Computed values

MgTiGaB₃ [P-3m1, No. 164] by r2SCAN, for its lowest face → surface energy 0.89 J m⁻², electron work function 4.53 eV